Crystal; Case; Method; Remark; ⁷¹Ga C_Q [MHz]
glassy InGaZnO4; "Ga atom (bonded to 4 O; 3.97 Å from the defect) at an O vacancy (charge +2; the missing O was bonded to 3 In and 1 Ga; nearest metals Ga at 2.1 Å, In at 2.3 Å, In at 2.4 Å, In at 2.5 Å and Zn at 3.1 Å)"; LAK on r2SCAN geometries; "such values missed their lab check; a learned potential made the glass; includes a lasting rearrangement of the glass"; 13.8
glassy Ga2O3; "Ga atom (bonded to 5 O; 3.25 Å from the defect) at an O vacancy (charge 0; the missing O was bonded to 3 Ga; nearest metals Ga at 1.5 Å, Ga at 1.7 Å, Ga at 2.2 Å, Ga at 3.3 Å and Ga at 3.5 Å)"; LAK on r2SCAN geometries; "such values missed their lab check; a learned potential made the glass"; -15.3